Calculated properties

Q: What does SevenNet-0 (machine-learned potential) give for a Cl atom occupying a S lattice site (next to 2 Cd and 2 Zn) in CdZn$_{2}$S$_{3}$ (I$\bar{4}$m2, No. 119) (1 in 15)?
A: The energy of substitution is -0.2 eV.

Task: estimate the r2SCAN+rVV10 result for Al substituting for Mo (next to 6 S) in MoSSe (P-6m2) (1 in 8) (remark: doubtful: it includes the strain energy of another functional's geometry).
Answer: energy of substitution 2.9 eV

Q: What does PET-OMat-S+D3(BJ) (machine-learned potential) give for a Cl atom occupying a Se lattice site in Hf$_{2}$ZrS$_{5}$Se (P3m1, No. 156) (1 in 4)?
A: The energy of substitution is -1.0 eV.

Task: estimate the DFT (r2SCAN) result for a B atom occupying a C lattice site in TiTaCN (R3m, No. 160) (1 in 7).
Answer: energy of substitution 0.7 eV